Simulation summary

According to r²SCAN+SOC, Ta incorporated on the Nb sublattice (site 4 of 4) in Nb15 Rh1 [Pm3̄m] (1 in 30) has a density of states within about 0.4 eV of the Fermi level of 1.116 states/eV per atom. At the DFT (PBEsol) level, Au incorporated on the Ag sublattice in Ag3 Sr7 [P6₃mc] (1 in 12) shows a density of states within about 0.4 eV of the Fermi level of 0.856 states/eV per atom.